{"compound": "BrCN", "space_group": "No. 160", "method": "AFQMC", "cohesive energy per atom [eV atom⁻¹]": 4.099}
{"compound": "cesium hydrosulfide", "space_group": "No. 11", "method": "AFQMC", "cohesive energy per atom [eV atom⁻¹]": 2.997}
{"compound": "monochlorosilane", "space_group": "No. 36", "method": "AFQMC", "cohesive energy per atom [eV atom⁻¹]": 3.029}
{"compound": "InSSe", "space_group": "No. 12", "method": "AFQMC", "cohesive energy per atom [eV atom⁻¹]": 3.333}
{"compound": "AlPSSe3", "space_group": "No. 1", "method": "AFQMC", "cohesive energy per atom [eV atom⁻¹]": 3.520}
{"compound": "Sr2S3", "space_group": "P-1", "method": "AFQMC", "cohesive energy per atom [eV atom⁻¹]": 4.286}
{"compound": "C3H12AlN", "space_group": "R3m", "method": "AFQMC", "cohesive energy per atom [eV atom⁻¹]": 3.633}